Calculated properties

r2SCAN+D3(BJ) predicts that the (010) surface of In2GaAsP2 in Cc (6.2 Å film) has a specific surface energy of 0.9 J m-2. PET-OMat-S+D3(BJ) (machine-learned potential) predicts that a (11-20)-oriented surface of AgAsIIn in No. 160 (4.3 Å film) has a specific surface energy of 0.4 J m-2. LDA predicts that the (0001) surface of Al2S3 in R-3c (8.2 Å film) (remark: doubtful: it includes the strain energy of another functional's geometry) has a specific surface energy of 0.3 J m-2. LDA gives a (10-10)-oriented surface of InN<sub>2</sub>Sc in No. 166 (4.7 Å film) (remark: doubtful: it includes the strain energy of another functional's geometry) a specific surface energy of 2.8 J m-2. optB88-vdW gives a (001) slab of NiPd$_{2}$IrGe$_{2}$ in P$\bar{4}$m2, #115 (19.1 Å film) (remark: doubtful: it includes the strain energy of another functional's geometry) a specific surface energy of 1.4 J m-2. LDA gives a (100)-oriented surface of rutile tungsten(IV) oxide in No. 136 (12.3 Å film) a specific surface energy of 2.2 J m-2. MACE-MPA-0 (machine-learned potential) gives a (111)-oriented surface of L12 FeNi<sub>3</sub> in No. 221 (8.1 Å film) a specific surface energy of 2.3 J m-2. PBE predicts that a (010)-oriented surface of Ge<sub>2</sub>NiPt in No. 26 (6.1 Å film) has a specific surface energy of 1.5 J m-2. PW91 gives a (001)-oriented surface of fcc copper (8.9 Å film) a specific surface energy of 1.8 J m-2. Measurements on Cu (Fm-3m) find a mean surface energy of 1.67 J/m² (near melting point). MACE-MPA-0 (machine-learned potential) predicts that a (10-10)-oriented surface of MgTlY in No. 189 (13.1 Å film) has a specific surface energy of 1.0 J m-2. PBE predicts that a (010)-oriented surface of CoNiSi<sub>2</sub> in No. 31 (15.6 Å film) has a specific surface energy of 2.6 J m-2. PET-MAD-S 1.6 (machine-learned potential) gives the (010) surface of PtPdGeSi in Pmc21 (18.3 Å film) a specific surface energy of 1.6 J m-2.